Simulation summary

We ran HSEsol on BaMgF4 (barium magnesium fluoride) [Cmc21] and found that its static dielectric constant is 11.2. Experimentally, BaMgF4 (Cmc21) has a static permittivity of 10 (film).